First-principles data

Crystal  Symmetry  Case  Functional  Remark  Magnetization M [μ_B/atom]
(11-20)-oriented VS surface  No. 187  thickness t = 9.3 Å  r2SCAN  doubtful  0.28